* Ni at the (21-31) twin boundary in hcp Ru, 1.07 solute atoms per nm²: PBEsol (remark: the same calculation in r2SCAN missed its lab check) segregation energy from its most stable site in bulk Ru (negative if bound) (most stable site) -0.61 eV